Simulation summary

1. amorphous oxide of Ga and Zn in the atomic ratio 1:1, Zn atom (bonded to 4 O; 3.53 Å from the defect) (the higher in coupling of 2 such) at an O vacancy holding one H (charge -1; as H on metal; the missing O was bonded to 2 Ga and 1 Zn; nearest metals Ga at 1.7 Å, Ga at 2.0 Å, Zn at 2.2 Å, Ga at 3.6 Å and Ga at 3.6 Å): HSE06 on r2SCAN geometries (remark: such values missed their lab check; a learned potential made the glass; metals trap two of the electrons; the sign means little, as η is near 1) quadrupole coupling C_Q of ⁶⁷Zn 18.1 MHz